First-principles data

Q: What does LDA (VWN) give for Y4AgZn (P4/mmm)?
A: The density of states within about 0.2 eV of the Fermi level is 1.437 states/eV per atom.

Q: What does r2SCAN meta-GGA give for the (100) surface of TiAl8 (I4/mmm) (8.6 Å film)?
A: The mean distance to the nearest neighbour is 2.737 Å, the distance between the film's outermost nuclei is 7.047 Å and the shortest distance between two atoms is 2.722 Å.

Q: What does MGGAC give for a two-dimensional crystal of HfS2 (R-3m) (4L)?
A: The mean electron effective mass is 0.47 electron masses.

Q: What does DFT-LDA give for H6OsSr2 (Fm-3m)?
A: The computed widest gap near the Fermi level is 2.281 eV and the computed gap between filled and empty levels is 2.281 eV.

Task: estimate the r2SCAN meta-GGA result for a neutral Na vacancy (site 3 of 4) in InNa5S4 (P21/m) (40-atom cell, chemical potentials of the pure elements).
Answer: formation energy 3.24 eV

Task: estimate the DFT (PBEsol) result for AuCu3-type Tl3Y(111) surface (slab thickness = 10.8 Å).
Answer: work function 3.86 eV

Task: estimate the HSE06 hybrid DFT result for Ge4Se3Te (P21/m).
Answer: computed band gap 1.14 eV

Q: What does r2SCAN meta-GGA give for a neutral As vacancy (site 4 of 7) in In4GaAl2As7 (Cm) (42-atom cell) (remark: doubtful)?
A: The net spin moment of the cell is 0.249 μB and the largest spin moment on one atom is 0.032 μB.

Q: What does AM05 give for a neutral Ca vacancy in Bi2Ca2CsRb (P4mm) (24-atom host supercell) (remark: doubtful: the moment doesn't fit the electron count, so bands are partly filled on this k-mesh)?
A: The net spin moment of the cell is 1.537 μB and the largest spin moment on one atom is 0.204 μB.

Q: What does WC give for In6Pd2Rh(10-10) surface (P-3m1) (slab thickness = 7.8 Å) (remark: doubtful)?
A: The density of states within about 0.2 eV of the Fermi level is 0.494 states/eV per atom.

Task: estimate the DFT (PBEsol) result for a neutral Ta antisite on the Rh site (next to 4 Rh, 4 Ta and 4 Ti) in Rh3TaTi2 (P4/mmm) (24-atom cell, chemical potentials of the pure elements).
Answer: formation energy 1.85 eV

Q: What does r2SCAN meta-GGA give for Te substituting for P (next to 8 K and 3 Rb) in K5P2Rb (P3m1) (site fraction 1/6)?
A: The lattice constant a is 5.779 Å, the lattice constant c is 10.43 Å, the mean distance from the doped site to its 11 nearest neighbours is 3.708 Å and the change in volume per atom is 5.220 %.

Q: What does BLYP give for AuPtW(100) surface (P4/nmm) (slab thickness = 5.5 Å)?
A: The density of states within about 0.2 eV of the Fermi level is 0.635 states/eV per atom.

Task: estimate the HSE06+D3(BJ) result for S5Ti (Cmcm).
Answer: formation energy -0.78 eV per atom

Task: estimate the r2SCAN meta-GGA result for Pb substituting for Si (next to 4 Hf and 4 Si) in C49 HfSi2 (Cmcm) (12.5% Pb).
Answer: lattice constant a 3.754 Å, lattice constant b 14.79 Å, lattice constant c 3.727 Å, mean distance from the doped site to its 8 nearest neighbours 2.789 Å and change in volume per atom 6.504 %

Q: What does DFT (PBEsol) give for a neutral Pd vacancy in Au5In2Pd (Pbam) (32-atom host supercell)?
A: The density of states within about 0.4 eV of the Fermi level is 0.363 states/eV per atom.

Q: What does PBEsol+DMFT give for Sr2CuO3 (Immm)?
A: The largest lasting moment of a d shell in the paramagnet is 0.140 μB and the largest instantaneous moment of a d shell is 0.761 μB.

Task: estimate the r2SCAN-L result for stannite Cu2SiTe4Zn (I-42m).
Answer: computed widest gap near the Fermi level 0.411 eV and computed gap between filled and empty levels 0.411 eV
Measurements on Cu2SiTe4Zn (I-42m) find a band gap of 1.47 eV (stannite, 300 K, direct).

Task: estimate the r2SCAN+rVV10 result for Al substituting for Co in Co2Si2Zr (I4/mmm) (site fraction 1/10).
Answer: density of states within about 0.4 eV of the Fermi level 0.499 states/eV per atom

Task: estimate the HSE06 hybrid DFT result for Pb substituting for Cu (site 1 of 2) in Cu3S4Sb (Pmn21) (site fraction 1/12).
Answer: density of states within about 0.4 eV of the Fermi level 0.317 states/eV per atom

Task: estimate the HISS result for a (100)-cut slab of Co2SnZr2 (~11 Å thick, indexed on the ordered crystal's axes).
Answer: computed band gap 0.00 eV

Q: What does DFT (PBEsol) give for a neutral Zr-on-Ir antisite (4-fold site) in Zr2Ir3PtSi4 (P-4m2) (40-atom cell, from the pure elements)?
A: The formation energy is 1.36 eV.

Q: What does r2SCAN meta-GGA give for CsSrCaO6I (R3)?
A: The elastic constant C44 is 27.40 GPa, the energy of mixing from CsSr2O6I and CsCa2O6I in the R3 structure is -9.226 meV/atom, the Poisson's ratio (Hill average) is 0.329, the longitudinal speed of sound in a polycrystal is 4.826 km/s, the transverse speed of sound in a polycrystal is 2.437 km/s and the elastic Debye temperature is 315.5 K.

Q: What does r2SCAN meta-GGA give for Au4BaCa2In4Sr (C2/m)?
A: The mean distance from Sr to its 14 nearest neighbours is 3.664 Å and the mean distance from Ba to its 14 nearest neighbours is 3.696 Å.

Task: estimate the SOGGA result for Ta substituting for Zr in ZrAgIn2 (P4/mmm) (1 in 8).
Answer: density of states within about 0.4 eV of the Fermi level 0.389 states/eV per atom

Task: estimate the SG4 result for the (100) surface of CuGa2AsSe2 (Cmc21) (11.9 Å film).
Answer: electron affinity 3.93 eV

Task: estimate the r2SCAN meta-GGA result for Ag2Al4Cu3Ti(010) surface (Cm) (slab thickness = 8.3 Å).
Answer: work function 4.30 eV

Q: What does HSE06 hybrid DFT give for the (010) facet of brookite (O2Ti) (slab thickness = 13.8 Å)?
A: The electron affinity is 4.95 eV.
In experiments on O2Ti (rutile, P42/mnm), the electron affinity is 3.9 eV (approximate).

Task: estimate the PET-OMAD-S (machine-learned potential) result for AgBiCa(10-10) surface (P63mc) (slab thickness = 4.2 Å).
Answer: surface energy 0.78 J/m²

Q: What does MACE-MPA-0 (machine-learned potential) give for Ta substituting for Cu in BC4CuN4 (P-43m) (site fraction 1/4)?
A: The substitution energy is -1.30 eV.

Task: estimate the DFT (PBEsol) result for Ag2BaS4V (I222).
Answer: lattice constant a 6.447 Å, lattice constant b 6.988 Å and lattice constant c 7.940 Å

Task: estimate the HSE06 hybrid DFT result for a neutral Rh vacancy (site 2 of 3) in PtRh3Y4 (P4/mmm) (32-atom host supercell).
Answer: density of states within about 0.4 eV of the Fermi level 0.418 states/eV per atom